When gaseous Ga(O2CH)⁺ (doublet, cation of: (formato)gallium) is calculated with ωB97X-D3(BJ), the Hirshfeld charge on the Ga atom is 0.94 e, the Hirshfeld charge on the formato ligand is 0.06 e, the Hirshfeld spin population on the Ga atom is 0.75 and the Hirshfeld spin population on the formato ligand is 0.25.

When the gas-phase dissociative electron attachment e⁻ + Sn(tBu)(NMe2)3 → Sn(NMe2)3 + tBu⁻ is calculated with B2GP-PLYP-D3(BJ)//ωB97X-D3(BJ) (remark: not checked against measurements), the thermochemical threshold energy at 0 K is 2.38 eV.